At the DFT-r2SCAN level, Hg<sub>2</sub>MgSTe<sub>2</sub> [I-4m2, No. 119] (+0.5% (110) biaxial strain) shows an energy relative to the unstrained structure of 0.181 meV per atom and an average in-plane normal stress (+ tensile, − compressive) of 0.199 GPa. At the EAM (force field) level, Cu<sub>2</sub>Al<sub>3</sub> [P-3m1, No. 164] (under uniaxial strain of +2.4% in the [1-100] direction, other dimensions fixed) shows an energy relative to the unstrained structure of 9.097 meV per atom and a uniaxial stress σ (positive in tension) of 8.297 GPa. At the EAM (force field) level, Fe<sub>2</sub>PtNi<sub>9</sub> [Cmmm, No. 65] (+1.5% uniaxial deformation along [001]) shows an energy relative to the unstrained structure of 0.870 meV per atom and a uniaxial stress σ (positive in tension) of 1.717 GPa. According to DFT-PBEsol, Ba<sub>2</sub>LaSbO<sub>6</sub> [R-3, No. 148] (-1.5% (0001) biaxial strain) has an energy relative to the unstrained structure of 4.757 meV per atom and an average in-plane normal stress (+ tensile, − compressive) of -3.025 GPa. At the DFT-PBEsol level, W<sub>3</sub>Au [Pm-3n, No. 223] (+0.8% uniaxial deformation along [111]) shows an energy relative to the unstrained structure of 0.304 meV per atom and a uniaxial stress σ (positive in tension) of 0.937 GPa. According to DFT-r2SCAN, SrTlO<sub>6</sub>I [P312, No. 149] (-1% uniaxial deformation along [1-100]) has an energy relative to the unstrained structure of 0.539 meV per atom and a uniaxial stress σ (positive in tension) of -1.018 GPa. According to SevenNet-l3i5 (machine-learned potential), Fe<sub>3</sub>Al<sub>2</sub>Si [P-3m1, No. 164] (+2% (0001) biaxial strain) has an energy relative to the unstrained structure of 13.04 meV per atom and an average in-plane normal stress (+ tensile, − compressive) of 9.050 GPa. At the SevenNet-0 (machine-learned potential) level, CuIn<sub>2</sub>Bi [R3m, No. 160] (+1.2% (0001) biaxial strain) shows an energy relative to the unstrained structure of 0.648 meV per atom and an average in-plane normal stress (+ tensile, − compressive) of 0.351 GPa. According to DFT-PBEsol, YScN2 [C2] (-2% biaxial strain in the (010) plane) has an energy relative to the unstrained structure of 14.08 meV per atom and an average in-plane normal stress (+ tensile, − compressive) of -8.919 GPa. At the vdW-DF-cx level, BaCu2S2 [I4/mmm] (+0.75% uniaxial strain along [110]) shows an energy relative to the unstrained structure of 0.306 meV per atom and a uniaxial stress σ (positive in tension) of 0.651 GPa. At the r2SCAN+D3(BJ) level, C<sub>18</sub>H<sub>12</sub>Br<sub>4</sub> [P-1, No. 2] (+1.2% (001) biaxial strain) shows an energy relative to the unstrained structure of 0.197 meV per atom and an average in-plane normal stress (+ tensile, − compressive) of 0.173 GPa. According to GFN1-xTB (tight binding), laitakarite (Bi<sub>4</sub>Se<sub>3</sub>) (-2.4% uniaxial deformation along [0001]) has an energy relative to the unstrained structure of 1.768 meV per atom and a uniaxial stress σ (positive in tension) of -0.869 GPa.